TASK on r²SCAN geometries predicts that GaAs (F-43m) with Bi on 6.25% of the As sites (1.4×10²¹ cm⁻³) (periodic array of neutral dopants, at the undoped r2SCAN lattice, no spin-orbit coupling) (remark: the same calculation in HSE06 missed its lab check) has a calculated shift in bandgap energy from the undoped to the doped crystal (host-like band edges) of -0.127 eV.
LAK on r²SCAN geometries gives GaN (P63mc) with Zn on 2.08% of the Ga sites (9.2×10²⁰ cm⁻³) (periodic array of neutral dopants, at the undoped r2SCAN lattice, no spin-orbit coupling) (remark: the same calculation in HSE06 missed its lab check) a calculated shift in bandgap energy from the undoped to the doped crystal (host-like band edges) of -0.061 eV.
LAK on r²SCAN geometries gives 3C-SiC (F-43m) with In on 1.56% of the C sites (7.6×10²⁰ cm⁻³) (periodic array of neutral dopants, at the undoped r2SCAN lattice, no spin-orbit coupling) (remark: not checked against measurements) a calculated shift in bandgap energy from the undoped to the doped crystal (host-like band edges) of 0.097 eV.
TASK on r²SCAN geometries predicts that lanthanum-doped In2O3 (Ia-3) with [La_In] = 1.9×10²¹ cm⁻³ (6.25% of that sublattice) (periodic neutral impurity centers of point group 2, first coordination shell of 6 O, pristine r2SCAN lattice vectors, non-SOC calculation) (remark: the same calculation in HSE06 missed its lab check; another form is close in energy, and other methods may prefer it; other states lie between the host-like edges) has a calculated shift in bandgap energy from the undoped to the doped crystal (host-like band edges) of 0.295 eV.